Simulation summary

DFT (PBEsol) gives a neutral hafnium antisite on the aluminum site (HfAl) (site 2 of 4) in Sc3HfAl8 (#8) (36-atom simulation cell) a mean density of states in a window of roughly ±0.4 eV centred on E_F of 0.588 states/eV per atom.
BLYP gives Cu substituting for Ge in BaGa2Ge2 (P-3m1) (25% Cu) a mean density of states in a window of roughly ±0.4 eV centred on E_F of 0.451 states/eV per atom.
HSE06+D3(BJ) gives ZrIBr2 (#63) (remark: doubtful: the cells may differ in a second way, such as a distortion that only some of them made, so their differences needn't come from the stated change) a mean density of states in a window of roughly ±0.4 eV centred on E_F of 0.136 states/eV per atom.
HSEsol predicts that a neutral vacant oxygen site (VO) (next to 1 Cu and 3 Ga) in CuGa4AlO8 (#216) (28-atom simulation cell) has a mean density of states in a window of roughly ±0.4 eV centred on E_F of 0.000 states/eV per atom.
DFT (PBEsol) gives a neutral vacant magnesium site (VMg) in MgScPd6 (#123) (32-atom simulation cell) a mean density of states in a window of roughly ±0.4 eV centred on E_F of 0.873 states/eV per atom.
AM05 gives a neutral interstitial nitrogen atom (N_i) in TiVGe (#139) (30-atom simulation cell) a mean density of states in a window of roughly ±0.4 eV centred on E_F of 0.561 states/eV per atom.
r2SCAN+D3(BJ) gives NbW4S10 (#8) a mean density of states in a window of roughly ±0.4 eV centred on E_F of 0.224 states/eV per atom.
DFT (PBEsol) predicts that scandium replacing hafnium (ScHf) in Hf3ZrC2 (#166) (1 in every 12 substituted) has a mean density of states in a window of roughly ±0.4 eV centred on E_F of 0.509 states/eV per atom.
HSE06 hybrid DFT predicts that a neutral La vacancy in LaRuRhAs2 (I-4m2) (25-atom cell) has a mean density of states in a window of roughly ±0.4 eV centred on E_F of 0.355 states/eV per atom.
HSE06 hybrid DFT predicts that a neutral vacant nitrogen site (VN) (site 1 of 3) in Ti8N4O (#115) (26-atom simulation cell) has a mean density of states in a window of roughly ±0.4 eV centred on E_F of 0.465 states/eV per atom.
r2SCAN meta-GGA predicts that a neutral scandium antisite on the platinum site (ScPt) in Sc4Pt2AgZn (#166) (32-atom simulation cell) has a mean density of states in a window of roughly ±0.4 eV centred on E_F of 0.710 states/eV per atom.
HSE06 hybrid DFT predicts that antimony replacing platinum (SbPt) in tetragonal Pt2Si (1 in every 16 substituted) has a mean density of states in a window of roughly ±0.4 eV centred on E_F of 0.279 states/eV per atom.
HSE06+D3(BJ) predicts that a neutral vacant selenium site (VSe) (site 7 of 7) in Hf3Ta2S3Se7 (#156) (45-atom simulation cell) has a mean density of states in a window of roughly ±0.4 eV centred on E_F of 0.361 states/eV per atom.
HSE06 hybrid DFT gives a neutral vacant carbon site (VC) (next to 2 Cr and 4 Ti) in Ti5CrC2N4 (#1) (24-atom simulation cell) a mean density of states in a window of roughly ±0.4 eV centred on E_F of 0.276 states/eV per atom, a degree of spin polarisation around E_F of -7.60 %, a M_tot per cell of 4.699 μB and a largest atomic spin magnetic moment of 2.528 μB.
HSE06 hybrid DFT gives sulfur replacing nitrogen (SN) in Zr4RuN2 (#63) (1 in every 8 substituted) a mean density of states in a window of roughly ±0.4 eV centred on E_F of 0.358 states/eV per atom.
r2SCAN+SOC predicts that TaMoSe4 (#8) has a mean density of states in a window of roughly ±0.4 eV centred on E_F of 0.262 states/eV per atom.